First-principles data

Formula	Symmetry	Case	Method	Result
BePb3S4	P-43m, #215	-	PBEsol	density of states within about 0.2 eV of the Fermi level 0.093 states/eV per atom
Nb2SnS6	C2/m, #12	-	r2SCAN+rVV10	density of states within about 0.2 eV of the Fermi level 0.431 states/eV per atom
MgY2	I4/mmm	-	LDA	density of states within about 0.2 eV of the Fermi level 1.393 states/eV per atom; mean Fermi velocity 2.081 10⁵ m/s
In2Te5 (diindium pentatelluride)	C2/m, #12	-	PBEsol	density of states within about 0.2 eV of the Fermi level 0.413 states/eV per atom
Zr2CrAg	P4/mmm, #123	(001) in-plane biaxial strain of -1%	r2SCAN	density of states within about 0.2 eV of the Fermi level 0.943 states/eV per atom; mean Fermi velocity 3.212 10⁵ m/s; energy relative to the unstrained cell 1.115 meV/atom; mean in-plane stress, positive in tension -1.157 GPa
In3GaBSb5	R3m	-	HSE06	density of states within about 0.2 eV of the Fermi level 0.037 states/eV per atom
FeCo2Ga3	P4/mmm	-	WC	density of states within about 0.2 eV of the Fermi level 0.649 states/eV per atom; largest spin moment on one atom 0.001 μB
Fe4CoIn2	R-3m, #166	uniaxial strain ε = -1.5% along [0001]	PBEsol	density of states within about 0.2 eV of the Fermi level 0.649 states/eV per atom; spin polarisation near the Fermi level -19.92 %; largest spin moment on one atom 2.426 μB; energy relative to the unstrained cell 2.233 meV/atom; uniaxial stress, positive in tension -3.603 GPa
Ta3W2Mo3	Pmmm	+2% biaxial strain in the (001) plane	MN15-L	density of states within about 0.2 eV of the Fermi level 0.512 states/eV per atom
BaAg2Al	Cmcm	-	r2SCAN	density of states within about 0.2 eV of the Fermi level 0.612 states/eV per atom
Zr2STe3	Pm, #6	at the lattice parameters of Ti2STe3	vdW-DF	density of states within about 0.2 eV of the Fermi level 0.309 states/eV per atom
V2Nb7	C2/m, #12	at a pressure of 2 GPa	r2SCAN	density of states within about 0.2 eV of the Fermi level 1.510 states/eV per atom